First-principles data

Task: estimate the HSE06 on r2SCAN geometries result for interstitial Ag at the Lomer edge dislocation in Ge in Fd-3m (Burgers vector 1/2⟨110⟩, line along ⟨110⟩, glide plane (001), core structure: 5/7 ring, one defect per 16.1 Å of line) (remark: the same calculation in r2SCAN missed its lab check in Si; an electronic state is unsure; the crystal between the cell's cores is strongly sheared).
Answer: binding energy to the dislocation (positive if they attract, charge +1) 1.11 eV

Task: estimate the r²SCAN result for As on Al's site at the As core of the 30° Shockley partial in aluminum arsenide in F-43m (Burgers vector 1/6⟨112⟩, line along ⟨110⟩, glide plane (111), core structure: glide set, with its core atoms paired along the line, one defect per 16.1 Å of line) (remark: this method missed its lab check in Si).
Answer: binding energy to the dislocation (positive if they attract, Fermi level 0.69 eV above the valence band) 0.61 eV and binding energy to the dislocation (positive if they attract, Fermi level 1.05 eV above the valence band) 0.85 eV

Task: estimate the dielectric-dependent r2SCAN hybrid on r2SCAN geometries result for Be interstitial at the perfect screw (0°) dislocation in silicon in Fd-3m (Burgers vector 1/2⟨110⟩, line along ⟨110⟩, core structure: glide set, reconstructed with a double period, one defect per 15.4 Å of line) (remark: the same calculation in r2SCAN missed its lab check; the clean core has a lower form, which was corrected for).
Answer: binding energy to the dislocation (positive if they attract, Fermi level at mid-gap, charge 0 at the core and +1 in the bulk) 1.02 eV

Q: What does r²SCAN give for Fe on Si's site at the Si core of the basal 30° Shockley partial in SiC in P63mc (4H polytype, Burgers vector 1/3⟨1-100⟩, line along ⟨11-20⟩, glide plane (0001), core structure: glide set, with its core atoms paired along the line, one defect per 12.3 Å of line) (remark: this method missed its lab check in Si)?
A: The binding energy to the dislocation (positive if they attract, Fermi level 0.44 eV above the valence band) is 1.76 eV and the binding energy to the dislocation (positive if they attract, Fermi level 2.44 eV above the valence band) is 0.65 eV.